Computed values

r2SCAN predicts that interstitial H near the interface of nitrided SiO2 on Si(110) (5.1 Å from interface 2 in a-SiO2, bonded to 1 O for q = +1 and to 1 Si for q = -1) (remark: one site in one model; one charge is only metastable; its depth differs with its charge; the same calculation in HSE06 missed its lab check) has a transition level above valence band of Si (+1/0) of 1.34 eV and a transition level above valence band of Si (0/-1) of -0.49 eV.